Calculated properties

We ran GGA-PBEsol on Ge1 Ni2 Pt2 Si3 (space group Pm, no. 6) ((010) biaxial strain, ε = -1.6%) and found that its first-shell Ni bond distance (max.) is 2.858 Å and its strain perpendicular to the (010) plane is 1.920 %.
We ran GGA-PBE on Ni2Ge (space group Pnma) (-1.5% biaxial strain in the (010) plane) and found that its first-shell Ni bond distance (max.) is 2.780 Å and its strain perpendicular to the (010) plane is 1.581 %.
We ran GGA-PBEsol on Fe2 Mn1 Ni9 (space group Cmmm, no. 65) ((001) biaxial strain, ε = -1.5%) and found that its first-shell Ni bond distance (max.) is 2.486 Å and its strain perpendicular to the (001) plane is 1.691 %.
When Ni1 Pt2 Si4 Ti1 (space group Pm, no. 6) ((010) biaxial strain, ε = +1.6%) is calculated with GGA-PBE, the first-shell Ni bond distance (max.) is 2.954 Å and the strain perpendicular to the (010) plane is -2.238 %.
We ran GGA-PBE on Ni3 Sn4 (space group C2/m, no. 12) (ε_[010] = +1%, uniaxial) and found that its first-shell Ni bond distance (max.) is 2.770 Å and its mean transverse normal strain is -0.330 %.
We ran GGA-PBEsol on Ni10 Si3 Zn3 (space group Amm2, no. 38) and found that its first-shell Ni bond distance (max.) is 2.738 Å.
When Ge2 Ir3 Ni5 Si6 (space group Pm, no. 6) ((001) biaxial strain, ε = -1%) is calculated with GGA-PBE, the first-shell Ni bond distance (max.) is 3.009 Å and the strain perpendicular to the (001) plane is 1.097 %.
When Al2 La1 Ni1 (space group Cmmm, no. 65) ((001) biaxial strain, ε = +0.75%) is calculated with GGA-PBEsol, the first-shell Ni bond distance (max.) is 2.534 Å and the strain perpendicular to the (001) plane is -0.571 %.
When Co3 Ni2 Si10 (space group Immm, no. 71) (ε_[100] = +2.4%, uniaxial) is calculated with GGA-PBE, the first-shell Ni bond distance (max.) is 2.377 Å and the mean transverse normal strain is -0.641 %.
We ran GGA-PBEsol on Ir1 Ni2 Pt1 Si4 (space group Pm, no. 6) ((100) biaxial strain, ε = -2.4%) and found that its first-shell Ni bond distance (max.) is 2.791 Å and its strain perpendicular to the (100) plane is 2.409 %.
When Co1 Ni1 Pt2 (space group Cmmm, no. 65) ((010) biaxial strain, ε = -1%) is calculated with GGA-PBEsol, the first-shell Ni bond distance (max.) is 2.645 Å and the strain perpendicular to the (010) plane is 1.169 %.
We ran GGA-PBE on CoNiF4 (space group Cmmm) (+1.2% biaxial strain in the (001) plane) and found that its first-shell Ni bond distance (max.) is 2.046 Å and its strain perpendicular to the (001) plane is -1.036 %.